DFT results

Within HSE06 on r2SCAN geometries, an O atom (bonded to 2 In, 1 Ga and 1 Zn; 2.49 Å from the defect) at an O vacancy holding two H (charge +2; as one H on metal and a hydroxyl; the missing O was bonded to 2 In and 1 Ga; nearest metals Ga at 1.7 Å, In at 2.0 Å, In at 2.4 Å, Ga at 3.3 Å and Zn at 3.8 Å) in low-density non-crystalline InGaZnO4 (mass density 4.75 g/cm³) (remark: such values missed their lab check; a learned potential made the glass) is found to have a quadrupole coupling C_Q of ¹⁷O of 3.52 MHz.